Simulation summary

When the C2H5* → CH3CH* + H* step on the Ni-terminated δ-Ni2Si(100) slab (axes b < a < c) is calculated with RPBE//rev-vdW-DF2, the activation barrier from the adsorbed reactant is 0.71 eV. We ran optB88-vdW//rev-vdW-DF2 on cleavage of hydrogen from surface-bound CH2CHCHC, with CHCHCHC and H both staying adsorbed, on NbSi2(10-12) terminated by silicon (remark: the same calculation in rev-vdW-DF2 missed its lab check) and found that its activation barrier from the adsorbed reactant is 0.78 eV. We ran rev-vdW-DF2 on the elementary step AlH3* + * → AlH2* + H* on Rh(111) (remark: this method missed its lab check) and found that its activation barrier from the adsorbed reactant is 0.03 eV and its energy of the transition state relative to the gas-phase reactant is -3.71 eV. We ran RPBE//rev-vdW-DF2 on *Ti(C2H5)F3 → *TiF3 + *C2H5 on the Al-terminated (110) facet of Al3Ti and found that its activation barrier from the adsorbed reactant is 0.86 eV.